[r²SCAN] fcc Ir Σ3(112)[1-10] symmetrical tilt grain boundary with Cl solute, one solute per 0.72 nm² of boundary area (remark: not checked against measurements): E(solute at its most stable site on either fracture surface) − E(solute on a substitutional site in bulk Ir) = -7.06 eV